DFT results

crystal, symmetry, case, theory, result
MgScSb, No. 129, 121Sb Mössbauer spectrum, DFT (r2SCAN), isomer shift against InSb (Sb) 1.57 mm/s; quadrupole coupling (Sb) 1.89 mm/s; field gradient Vzz (Sb) -4.31 ×10²¹ V/m²; field gradient's asymmetry (Sb) 0.00
cubic Cs3Sb, -, 121Sb Mössbauer spectrum, r²SCAN+rVV10, isomer shift against InSb (Sb) 0.79 mm/s; quadrupole coupling (Sb) 0.00 mm/s
SbSeBr, Pnma, 121Sb Mössbauer spectrum, r²SCAN+rVV10, isomer shift against InSb (Sb) -6.68 mm/s; quadrupole coupling (Sb) 8.87 mm/s; field gradient Vzz (Sb) -20.2 ×10²¹ V/m²; field gradient's asymmetry (Sb) 0.12
CsSbF6, No. 148, 121Sb Mössbauer spectrum, DFT (r2SCAN), isomer shift against InSb (Sb) 9.97 mm/s; quadrupole coupling (Sb) 0.58 mm/s; field gradient Vzz (Sb) -1.33 ×10²¹ V/m²; field gradient's asymmetry (Sb) 0.00
AgBa2Sb, No. 225, 121Sb Mössbauer spectrum, r²SCAN+rVV10, isomer shift against InSb (Sb) 0.80 mm/s; quadrupole coupling (Sb) 0.00 mm/s
CrSbO2F6, No. 2, 121Sb Mössbauer spectrum, r²SCAN+rVV10, isomer shift against InSb (Sb) 9.17 mm/s; quadrupole coupling (Sb) -2.76 mm/s; field gradient Vzz (Sb) 6.31 ×10²¹ V/m²; field gradient's asymmetry (Sb) 0.94
Sb2O5, No. 63, 121Sb Mössbauer spectrum, DFT (r2SCAN), isomer shift against InSb (Sb) 7.68 mm/s; quadrupole coupling (Sb) -7.23 mm/s; field gradient Vzz (Sb) 16.5 ×10²¹ V/m²; field gradient's asymmetry (Sb) 0.54
BiBa6Sb2Br3, No. 12, 121Sb Mössbauer spectrum, r²SCAN+rVV10, isomer shift against InSb (Sb) 1.16 mm/s; quadrupole coupling (Sb) -2.51 mm/s; field gradient Vzz (Sb) 5.73 ×10²¹ V/m²; field gradient's asymmetry (Sb) 0.02
ZnLaSbO, No. 166, 121Sb Mössbauer spectrum, DFT (r2SCAN), isomer shift against InSb (Sb) 1.47 mm/s; quadrupole coupling (Sb) -1.74 mm/s; field gradient Vzz (Sb) 3.98 ×10²¹ V/m²; field gradient's asymmetry (Sb) 0.00
Ba2AlSbSe5, Cmc21, 121Sb Mössbauer spectrum, r²SCAN+rVV10, isomer shift against InSb (Sb) -7.48 mm/s; quadrupole coupling (Sb) 5.89 mm/s; field gradient Vzz (Sb) -13.4 ×10²¹ V/m²; field gradient's asymmetry (Sb) 0.02
Rh4Ge3Sb, No. 6, 121Sb Mössbauer spectrum, DFT (r2SCAN), isomer shift against InSb (Sb) 1.51 mm/s; quadrupole coupling (Sb) 6.00 mm/s; field gradient Vzz (Sb) -13.7 ×10²¹ V/m²; field gradient's asymmetry (Sb) 0.07
SnCaSb, No. 63, 121Sb Mössbauer spectrum, r²SCAN+rVV10, isomer shift against InSb (Sb) -1.23 mm/s; quadrupole coupling (Sb) 15.60 mm/s; field gradient Vzz (Sb) -35.6 ×10²¹ V/m²; field gradient's asymmetry (Sb) 0.75